First-principles data

When Nb2Zr2B3 [C2/m, #12] is calculated with DFT-r2SCAN, the mean bond length at the Zr site for 4-fold coordination is 2.404 Å.
We ran DFT-r2SCAN on La2Sc2HfZrPt4 [C222, #21] and found that its mean bond length at the Zr site for 4-fold coordination is 2.705 Å.
We ran DFT-r2SCAN on Zr2TiPd3GeSi2 [Imm2, #44] and found that its mean bond length at the Zr site for 4-fold coordination is 2.644 Å.
We ran DFT-r2SCAN on Zr2Nb3TaGe4 [Pm, #6] and found that its mean bond length at the Zr site for 4-fold coordination is 2.737 Å and its mean bond length at the Nb site for 4-fold coordination is 2.696 Å.